crystal & case & functional & result \\
\hline
wurtzite Al0.75Sc0.25N containing 16.7 at.% lanthanum relative to total cations & (0001)-oriented film at -3% biaxial strain, single Al28Sc12La8N48 special quasirandom structure & r²SCAN+rVV10 & mean net Bader charge of Al 2.48 e; mean net Bader charge of La 1.78 e; mean net Bader charge of Sc 1.86 e; mean net Bader charge of N -2.21 e \\
rock salt Al0.67Sc0.33N with Gd on 4.17% of the cation sites & stress-free, one quasi-random Al30Sc16Gd2N48 cell & r²SCAN+rVV10 & mean net Bader charge of Al 2.52 e; mean net Bader charge of Sc 1.89 e; mean net Bader charge of Gd 1.86 e; mean net Bader charge of N -2.28 e \\
Al0.67Sc0.33N in the flat-layer P6_3/mmc-type hexagonal structure (planarity imposed), 12.5% of cation sites occupied by Lu & fully relaxed Al26Sc16Lu6N48 supercell, one special quasi-random structure & r²SCAN+rVV10 & mean net Bader charge of Al 2.50 e; mean net Bader charge of Sc 1.88 e; mean net Bader charge of Lu 1.92 e; mean net Bader charge of N -2.22 e \\
graphitic-like hexagonal AlN (planarity enforced) with all-B cation columns along c making up 8.33% of the cation sites & no external stress, supercell composition Al44B4N48 & r²SCAN+rVV10 & mean net Bader charge of Al 2.53 e; mean net Bader charge of B 2.16 e; mean net Bader charge of N -2.50 e \\
wurtzite AlN with B on 16.7% of the cation sites & (0001) film at -2% biaxial strain, one quasi-random Al40B8N48 cell & r²SCAN+rVV10 & mean net Bader charge of Al 2.50 e; mean net Bader charge of B 2.21 e; mean net Bader charge of N -2.45 e \\
monoclinic (P21/c) Hf0.5Zr0.5O2 with Al on 6.25% of the cation sites and Ta on 6.25% of the cation sites & stress-free, one quasi-random Hf14Zr14Al2Ta2O64 cell & r²SCAN+rVV10 & mean net Bader charge of Al 2.60 e; mean net Bader charge of Hf 2.72 e; mean net Bader charge of Zr 2.68 e; mean net Bader charge of Ta 3.04 e; mean net Bader charge of O -1.36 e \\
rock salt AlN with B on 6.25% of the cation sites & stress-free, one quasi-random Al45B3N48 cell & r²SCAN+rVV10 & mean net Bader charge of Al 2.54 e; mean net Bader charge of B 2.26 e; mean net Bader charge of N -2.53 e \\
wurtzite AlN containing 33.3 at.% lutetium relative to total cations & (0001)-oriented film at +1% biaxial strain, single Al32Lu16N48 special quasirandom structure & r²SCAN+rVV10 & mean net Bader charge of Al 2.49 e; mean net Bader charge of Lu 1.93 e; mean net Bader charge of N -2.30 e \\
sphalerite-type Ga0.75Sc0.25N with Al occupying 50% of the cation sublattice & fully relaxed Al24Sc12Ga12N48 supercell, one special quasi-random structure & r²SCAN+rVV10 & mean net Bader charge of Al 2.49 e; mean net Bader charge of Sc 1.87 e; mean net Bader charge of Ga 1.61 e; mean net Bader charge of N -2.11 e \\
Al/F co-substituted polar orthorhombic HfO2, Al at 3.12% of the cation sublattice and F at 1.56% of the anion sublattice & fully relaxed Hf31AlO63F supercell, one special quasi-random structure & r²SCAN+rVV10 & mean net Bader charge of Al 2.61 e; mean net Bader charge of Hf 2.73 e; mean net Bader charge of O -1.37 e; mean net Bader charge of F -0.87 e \\
AlN in the flat-layer P6_3/mmc-type hexagonal structure (planarity imposed), 8.33% of cation sites occupied by Nd & fully relaxed Al44Nd4N48 supercell, one special quasi-random structure & r²SCAN+rVV10 & mean net Bader charge of Al 2.51 e; mean net Bader charge of Nd 1.84 e; mean net Bader charge of N -2.46 e \\
layered hexagonal (held flat) AlN with Mg on 16.7% of the cation sites and Ta on 8.33% of the cation sites & clamped to the wurtzite phase's (0001) plane at +2% biaxial strain, one quasi-random Al36Mg8Ta4N48 cell & r²SCAN+rVV10 & mean net Bader charge of Al 2.52 e; mean net Bader charge of Mg 1.70 e; mean net Bader charge of Ta 2.54 e; mean net Bader charge of N -2.39 e \\
Al0.67Sc0.33N in the flat-layer P6_3/mmc-type hexagonal structure (planarity imposed), 16.7% of cation sites occupied by La & -3% biaxial strain relative to the wurtzite phase's (0001) plane, one Al24Sc16La8N48 SQS cell & r²SCAN+rVV10 & mean net Bader charge of Al 2.47 e; mean net Bader charge of Sc 1.85 e; mean net Bader charge of La 1.79 e; mean net Bader charge of N -2.15 e \\
Al-doped monoclinic Hf0.5Zr0.5O2 (P21/c) with Al on 6.25% of cation sites and charge-compensating vacancies on 1.56% of O sites & lattice-matched to the polar phase's (001) plane under -3% biaxial strain, own minimum-energy orientation, cation disorder from a single Hf15Zr15Al2O63 SQS & r²SCAN+rVV10 & mean net Bader charge of Al 2.59 e; mean net Bader charge of Hf 2.71 e; mean net Bader charge of Zr 2.67 e; mean net Bader charge of O -1.36 e \\
AlN:Ca,Si (8.33 and 8.33 cat%, respectively), layered hexagonal structure with the layers fixed flat & -2% biaxial strain relative to the wurtzite phase's (0001) plane, one Al40Ca4Si4N48 SQS cell & r²SCAN+rVV10 & mean net Bader charge of Al 2.52 e; mean net Bader charge of Ca 1.33 e; mean net Bader charge of Si 3.17 e; mean net Bader charge of N -2.47 e \\
rock-salt AlN co-doped with 16.7 at.% Ca and 16.7 at.% Si (cation basis) & fully relaxed Al32Ca8Si8N48 supercell, one special quasi-random structure & r²SCAN+rVV10 & mean net Bader charge of Al 2.51 e; mean net Bader charge of Si 3.11 e; mean net Bader charge of Ca 1.42 e; mean net Bader charge of N -2.43 e \\
rock salt AlN with Zn on 12.5% of the cation sites and Mo on 4.17% of the cation sites & stress-free, one quasi-random Al40Zn6Mo2N48 cell & r²SCAN+rVV10 & mean net Bader charge of Al 2.54 e; mean net Bader charge of Zn 1.22 e; mean net Bader charge of Mo 2.37 e; mean net Bader charge of N -2.37 e \\
wurtzite AlN containing 33.3 at.% lanthanum relative to total cations & (0001)-oriented film at -1% biaxial strain, single Al32La16N48 special quasirandom structure & r²SCAN+rVV10 & mean net Bader charge of Al 2.47 e; mean net Bader charge of La 1.79 e; mean net Bader charge of N -2.24 e \\
wurtzite AlN with Lu on 8.33% of the cation sites & stress-free, one quasi-random Al44Lu4N48 cell & r²SCAN+rVV10 & mean net Bader charge of Al 2.50 e; mean net Bader charge of Lu 1.93 e; mean net Bader charge of N -2.45 e \\
wurtzite AlN co-doped with Sr (12.5% of cation sites) and Zr (12.5% of cation sites) & fully relaxed Al36Sr6Zr6N48 supercell, one special quasi-random structure & r²SCAN+rVV10 & mean net Bader charge of Al 2.48 e; mean net Bader charge of Zr 2.27 e; mean net Bader charge of Sr 1.41 e; mean net Bader charge of N -2.32 e \\
co-substituted antipolar Pbca-HfO2 with Al at a cation fraction of 12.5% and F at an anion fraction of 6.25% & fully relaxed Hf28Al4O60F4 supercell, one special quasi-random structure & r²SCAN+rVV10 & mean net Bader charge of Al 2.59 e; mean net Bader charge of Hf 2.73 e; mean net Bader charge of O -1.40 e; mean net Bader charge of F -0.81 e \\
wurtzite AlN containing 50 at.% gallium relative to total cations & fully relaxed Al24Ga24N48 supercell, one special quasi-random structure & r²SCAN+rVV10 & mean net Bader charge of Al 2.50 e; mean net Bader charge of Ga 1.66 e; mean net Bader charge of N -2.08 e \\
rock salt Al0.75Sc0.25N with Lu on 2.08% of the cation sites & stress-free, one quasi-random Al35Sc12LuN48 cell & r²SCAN+rVV10 & mean net Bader charge of Al 2.53 e; mean net Bader charge of Sc 1.89 e; mean net Bader charge of Lu 1.93 e; mean net Bader charge of N -2.36 e \\
wurtzite polymorph of AlN with As substituting for 4.17 of every 100 anions & no external stress, supercell composition Al48N46As2 & r²SCAN+rVV10 & mean net Bader charge of Al 2.49 e; mean net Bader charge of N -2.50 e; mean net Bader charge of As -2.32 e \\